First-principles data

CoCu5 (space group P2/m) by PBEsol+DMFT → largest lasting moment of a d shell in the paramagnet 0.975 μB, largest instantaneous moment of a d shell 1.603 μB, mass enhancement of the quasiparticles 2.400
monoclinic Os₃Pd₄ (space group C2/m, No. 12), on the lattice of Fe3Pd4 by PET-OMat-S (machine-learned potential) → shear modulus (Hill average) 141.2 GPa, Young's modulus (Hill average) 367.4 GPa, Poisson's ratio (Hill average) 0.301, longitudinal speed of sound in a polycrystal 5.433 km/s, transverse speed of sound in a polycrystal 2.901 km/s, elastic Debye temperature 399.5 K
tetragonal Nb₅MoPt₄ (space group P4/mmm, No. 123) by DFT-PBEsol → density of states within about 0.2 eV of the Fermi level 1.005 states/eV per atom
monoclinic Zr₃W₃C₅ (space group Cm, No. 8), +1% biaxial strain in the (001) plane by DFT-r2SCAN → volume 13 Å³ per atom
Al8Pb (space group I4/mmm) by r²SCAN+rVV10 → density of states within about 0.2 eV of the Fermi level 0.387 states/eV per atom
orthorhombic TiTaCr (space group Imma, No. 74) by HSEsol → calculated band gap 0.0 eV
cubic La₆BiSe₈ (space group Fm3̄m, No. 225) by DFT-HSE06 → energy of formation -1.9 eV per atom
Mo2NiAs (space group P21/m) by DFT-r2SCAN → calculated band gap 0.0 eV
rhombohedral MgHg₃S₄ (space group R3m, No. 160) by evGW0@r²SCAN → calculated smallest direct gap 0.787 eV
SrNb2O6 (space group P-31m), -0.8% biaxial strain in the (0001) plane by vdW-DF2 (remark: doubtful) → mean electron mass 1.52 electron masses
orthorhombic Sc₄GeSe₃ (space group Cmmm, No. 65) by DFT-PBEsol → elastic Debye temperature 391.5 K
NiAs-type BaO by DFT (LDA) → volume 20 Å³ per atom